DFT results

formula	case	theory	remark	result
reaction AlCpI2* → AlI2* + (Cp)* on Al/Ni-terminated NiAl(110)	-	harmonic transition-state theory on optB88-vdW//rev-vdW-DF2	the same calculation in rev-vdW-DF2 missed its lab check on barriers	log10 of the forward rate constant in s⁻¹ (200 °C) 7.1; log10 of the forward rate constant in s⁻¹ (300 °C) 7.8; log10 of the forward rate constant in s⁻¹ (400 °C) 8.3; log10 of the backward rate constant in s⁻¹ (300 °C, per site at unit coverages) 10.1; log10 of the reaction probability per collision from the gas (300 °C) 0.0
Sn2/H-Si(111), with one H on every top Si atom	lowest-lying isomer found, unreacted with the support	rev-vdW-DF2	the same calculation in r2SCAN+rVV10 missed its lab check; rests on an intact structure that is metastable against reacting with the surface; the program warned about an electronic state	binding energy per atom against free atoms (positive if bound) 1.67 eV